First-principles data

Within r2SCAN+rVV10, neutral Vac(Te) (4-fold site) in NiAuTe4 (P2/m) (24-atom supercell) is found to have a N(E) within ~0.4 eV of EF of 0.490 states/eV per atom.
A neutral Pt interstitial in HfNbPtS6 (P3m1) (36-atom cell) was studied in rev-vdW-DF2, where its N(E) within ~0.4 eV of EF equals 0.276 states/eV per atom.